Simulation summary

ferroelectric orthorhombic hafnium oxide, shear strain of +3% between the [100] and [010] directions | LAK | harmonic mean of the directional hole effective masses: 2.071 m_e
PdRuCu6N2 (P4/mmm, #123) | SevenNet-l3i5 (machine-learned potential) | lowest optical phonon frequency at Γ (imaginary shown as negative): 70.29 cm-1
CaY2Se4 (Fd-3m, #227) | PBE (remark: without LO-TO splitting) | top zone-centre optical mode: 212 cm-1
Hf3Zr3N4O6 (Cm), +1% uniaxial strain along [010] | PET-MAD-S 1.6 (machine-learned potential) | energy difference ΔE with respect to the unstrained lattice: 0.854 meV per atom | uniaxial stress σ (positive in tension): 1.982 GPa